| compound | space group | system | theory | remark | result | experiment |
|---|---|---|---|---|---|---|
| Cl2O2TiZn | - | S_Cl center (next to 2 Ti) in a sheet, 1 out of 8 | DFT-PBE | doubtful | ionisation energy 7.51 eV | - |
| indium scandium aluminum oxide (In2ScAlO6) | R3 | - | DFT-PBEsol | - | average ε∞ 4.494; directionally averaged long-wavelength refractive index 2.120; Δn (ne − no) -0.080 | - |
| W2MoSi6 | Fmmm | (001) surface, 6.8 Å film | DFT-PBEsol | - | D(E) averaged from about 0.2 eV below to about 0.2 eV above EF 0.690 states/eV per atom | - |
| CsCl-type CsI (110) surface | - | 16.5 Å thick film | HSE06@PBE | - | electron affinity χ 1.37 eV | CsI (Pm-3m): electron affinity = 0.1 eV |
| AsBiGa2 | P3m1 | - | DFT (LDA) | doubtful | modulus of rigidity (Hill average) 20.90 GPa; Young's modulus (Voigt–Reuss–Hill average) 55.58 GPa; second-order elastic constant C11 80.51 GPa; second-order elastic constant C12 54.09 GPa; second-order elastic constant C13 25.29 GPa; second-order elastic constant C33 119.3 GPa | - |
| indium aluminum nitride (In5AlN6) | R3 | V_In⁰ center (site 1 of 3), cell size N_atoms = 24 | DFT-r2SCAN | - | net spin magnetisation per cell 3 μB; maximum site-projected spin moment 0.526 μB | - |
| Cu3Au-type MnPt3 (111) surface | - | 11.3 Å thick film | DFT-r2SCAN | - | net magnetic moment μ 1.22 μ_B/atom | - |
| Pd2Pt4Ge3 | Amm2 | (010) surface, 5.8 Å film | PET-OMat-S (machine-learned potential) | - | surface energy σ 1.23 J m-2 | - |
| delta′-NNb (10-10) surface | P6_3/mmc | 7.7 Å thick film | DFT-PBE | doubtful: it includes the strain energy of another functional's geometry | surface energy σ 2.12 J m-2 | - |
| indium gallium antimonide (In2GaSb3) | Imm2 | (010) facet, 13.5 Å thick film | DFT-r2SCAN | - | electron affinity χ 4.11 eV | - |
| tantalum niobium oxide (TaNbO5) | P2_1/m | (010) facet, 9.6 Å thick film | DFT-PBEsol | - | calculated minimum direct band gap 2.071 eV | - |
| molybdenum phosphide (MoP) | P6_3/mmc | (10-10) facet, 8.3 Å thick film | SevenNet-0 (machine-learned potential) | - | surface energy σ 1.24 J m-2 | - |
| intermetallic Fe3CoPdNi | Amm2 | - | EAM (force field) | - | modulus of rigidity (Hill average) 44.91 GPa; Young's modulus (Voigt–Reuss–Hill average) 122.2 GPa; νH 0.360; polycrystalline longitudinal sound velocity 4.795 km s⁻¹; transverse sound velocity vt of the polycrystalline aggregate 2.241 km s⁻¹; θD^el 327.0 K | - |
| chromium titanium hafnium nitride (CrTiHfN3) | I4mm | (110) facet, 4.3 Å thick film | DFT-PBEsol | - | work function φ 2.75 eV | - |
| ordered GaSe0.5S0.5 | - | two-dimensional crystal | PBE+D4 | doubtful | electron affinity χ 3.59 eV | - |
| barium yttrium tantalum oxide (Ba2YTaO6) | Fm-3m | (110) facet, 8.9 Å thick film | MACE-MPA-0 (machine-learned potential) | - | surface energy σ 1.29 J m-2 | - |
| cuprostibite (Cu2Sb) | - | (100) facet, 10.1 Å thick film | DFT-r2SCAN | - | work function φ 4.64 eV | - |
| HfSSe | - | I_S center in a sheet, dopant: I, 8.33% | DFT-PBEsol | doubtful | work function φ 4.93 eV | - |
| Ga6AlInN8 | Cm | - | DFT-r2SCAN | - | mean separation ⟨d⟩ between aluminum and its 4 closest neighbors 1.912 Å; mean separation ⟨d⟩ between indium and its 4 closest neighbors 2.102 Å | - |
| rock-salt SbSc (001) surface | Fm-3m | 11.8 Å thick film | PW91 | doubtful: it includes the strain energy of another functional's geometry | surface energy σ 0.52 J m-2 | - |
| cadmium mercury zinc telluride (CdHgZnTe3) | - | (010) slab, film thickness ca. 9 Å, Miller indices {100} referred to the underlying tetragonal lattice | DFT-PBE | - | ionisation energy 5.12 eV | - |
| ordered SnTe0.5S0.5Se | P2/m | two-dimensional crystal, thickness of 2 layers | optB88-vdW | - | calculated E_gap 0.00 eV | - |
| K4SeTe | R-3m | (11-20) surface, 11.1 Å film | DFT-PBEsol | - | ionisation energy 3.77 eV | - |
| ZrMoSe4 | P-6m2 | P substituting for Se (next to 3 Zr), 1 in 16 | rVV10 | - | D(E) averaged from about 0.4 eV below to about 0.4 eV above EF 0.242 states/eV per atom | - |
| CHfNNb (11-20) surface | R3m | 6.3 Å thick film | DFT-r2SCAN | - | D(E) averaged from about 0.2 eV below to about 0.2 eV above EF 0.397 states/eV per atom | - |
| SbScSeTe2 | R3m | two-dimensional crystal, 1-layer slab | r²SCAN+D3(BJ) | - | calculated E_gap 1.22 eV | - |
| ordered SnS1.5Se0.5 | P3m1 | V_Se⁰ center, 24-site supercell, all Δμ = 0 relative to the elemental phases | DFT-r2SCAN | doubtful: it includes the strain energy of another functional's geometry | defect formation energy 1.57 eV | - |
| O3-NaO2Sc | - | - | DFT-PBEsol | - | calculated minimum direct band gap 4.722 eV | - |
| hafnium tantalum carbide (HfTa2C3) | Immm | - | PET-OMAD-S (machine-learned potential) | - | mean atomic volume 11.3 Å³/atom | - |
| Ge2N4Sn | I-42d | - | DFT-PBE | - | effective mass of electrons 0.12 m0 | - |
| lanthanum iridium silicide (LaIrSi3) | I4mm | (100) facet, 6.4 Å thick film | vdW-DF2 | doubtful: it includes the strain energy of another functional's geometry | surface energy σ 0.94 J m-2 | - |
| In3GaSe3S | Pm | sheet, 2 layers | HSE06@PBE | - | calculated E_gap 1.84 eV | - |